| compound | space group | case | theory | density of electronic states g(E) within roughly 0.4 eV on either side of the Fermi level [states/eV per atom] |
|---|---|---|---|---|
| HfTi₃Ga₂ | Pmc2₁ | neutral titanium self-interstitial, supercell size: 24 atoms | DFT-LDA | 1.117 |